Calculated properties

Compound & Symmetry & Case & Theory & Site spin magnetisation (Voronoi-cell integration) [electrons] \\
\hline
monoclinic HfO2 & P21/c & interstitial Ir, charge +2, spin 1/2, about Ci symmetry, nucleus: Hf with 7 O at 2.02 to 2.29 Å, 4.73 Å from the atom with the most spin, mean of 2 alike & r²SCAN on HSE06 geometries & 0.007 \\